Calculated properties

cubic Ba<sub>12</sub>Ga<sub>3</sub>O<sub>4</sub> (Im-3, No. 204), (110) surface
functional: r2SCAN
remark: on the first side of (110), nearest to Ba
barrier to splitting gaseous H2 in r2SCAN: 0.049 eV
transition-state energy for splitting H2 in r2SCAN: 0.05 eV

Mg7Ga (P-6m2), (0001) surface
functional: r2SCAN
remark: on the first side of (0001), next to Mg
barrier to splitting gaseous H2 in r2SCAN: 0.836 eV
barrier to splitting adsorbed H2 in r2SCAN: 0.91 eV
transition-state energy for splitting H2 in r2SCAN: 0.84 eV
energy of H2's fragments side by side in r2SCAN: -0.35 eV

Fe8Ga (R-3), (10-11) surface
functional: r2SCAN
remark: on (10−11), with the saddle 0.16 eV below the gas
barrier to splitting gaseous H2 in r2SCAN: 0 eV

Mg4Cu (I4/m), (110) surface
functional: r2SCAN
remark: on (110), next to Mg
barrier to splitting gaseous H2 in r2SCAN: 0.907 eV
energy of H2's fragments side by side in r2SCAN: -0.27 eV
transition-state energy for splitting H2 in r2SCAN: 0.91 eV

monoclinic Cu<sub>2</sub>SSe<sub>3</sub>SiZn (Pc, No. 7), (010) surface
functional: r2SCAN
remark: on (010), next to Se and Zn
barrier to splitting gaseous H2 in r2SCAN: 1.239 eV
transition-state energy for splitting H2 in r2SCAN: 1.24 eV
energy of H2's fragments side by side in r2SCAN: 0.98 eV

hexagonal tantalum digermanide (P6<sub>2</sub>22, No. 180), (0001) surface
functional: r2SCAN
remark: on (0001), with the saddle 0.31 eV below the gas
barrier to splitting gaseous H2 in r2SCAN: 0 eV

Mg3ZnN (Pm-3m), (100) surface
functional: r2SCAN
remark: on the Mg2N side of (100), nearest to Mg and N
barrier to splitting gaseous H2 in r2SCAN: 0.634 eV
energy of H2's fragments side by side in r2SCAN: -0.87 eV
transition-state energy for splitting H2 in r2SCAN: 0.63 eV

orthorhombic FLa<sub>4</sub>N<sub>3</sub> (Cmmm, No. 65), (010) surface
functional: r2SCAN
remark: on the LaN side of (010), next to La
barrier to splitting gaseous H2 in r2SCAN: 0.031 eV
transition-state energy for splitting H2 in r2SCAN: 0.03 eV

tetragonal Ge<sub>10</sub>Sc<sub>11</sub> (I4/mmm, No. 139), (101) surface
functional: r2SCAN
remark: on the ScGe side of (101), with the saddle 0.17 eV below the gas
barrier to splitting gaseous H2 in r2SCAN: 0 eV

tetragonal AgAlMg<sub>14</sub> (P4/mmm, No. 123), (101) surface
functional: r2SCAN
remark: on the Mg7Ag side of (101), next to Mg
barrier to splitting gaseous H2 in r2SCAN: 0.836 eV
energy of H2's fragments side by side in r2SCAN: -0.23 eV
transition-state energy for splitting H2 in r2SCAN: 0.84 eV

Mg4Ag5In (P4/mmm), (105) surface
functional: r2SCAN
remark: on (105), nearest to Mg
barrier to splitting gaseous H2 in r2SCAN: 0.83 eV
transition-state energy for splitting H2 in r2SCAN: 0.83 eV

orthorhombic yttrium nickelate, (11-2) surface
functional: r2SCAN
remark: on (11−2), next to Ni and O
barrier to splitting gaseous H2 in r2SCAN: 0.16 eV
barrier to splitting adsorbed H2 in r2SCAN: 0.30 eV
transition-state energy for splitting H2 in r2SCAN: 0.16 eV
energy of H2's fragments side by side in r2SCAN: -1.83 eV

Mn3WSe6 (R3), (11-23) surface
functional: r2SCAN
remark: on the Mn2Se3 side of (11−23), next to Mn and Se
barrier to splitting gaseous H2 in r2SCAN: 0.796 eV
energy of H2's fragments side by side in r2SCAN: 0.46 eV
transition-state energy for splitting H2 in r2SCAN: 0.80 eV

CuHgTe2 (I-42d), (102) surface
functional: r2SCAN
remark: on (102), next to Te
barrier to splitting gaseous H2 in r2SCAN: 0.831 eV
transition-state energy for splitting H2 in r2SCAN: 0.83 eV
energy of H2's fragments side by side in r2SCAN: 0.08 eV

Cu2CdSiS4 (Pmn21), (110) surface
functional: r2SCAN
remark: on (110), next to Cd and S
barrier to splitting gaseous H2 in r2SCAN: 1.108 eV
barrier to splitting adsorbed H2 in r2SCAN: 1.17 eV
transition-state energy for splitting H2 in r2SCAN: 1.11 eV
energy of H2's fragments side by side in r2SCAN: 0.91 eV

Ca2MgZn2 (Immm), (001) surface
functional: r2SCAN
remark: on (001), next to Ca, Mg and Zn
barrier to splitting gaseous H2 in r2SCAN: 0.408 eV
energy of H2's fragments side by side in r2SCAN: -0.31 eV
transition-state energy for splitting H2 in r2SCAN: 0.41 eV